Computed values

PET-OMAD-S (machine-learned potential) predicts that W2MoO9 (P-3m1, #164) (remark: doubtful: the cell and its end members may not have kept one structure) has a ΔH_mix relative to WO3 (Pm-3m) and MoO3 (Pm-3m) of 1.303 meV atom⁻¹.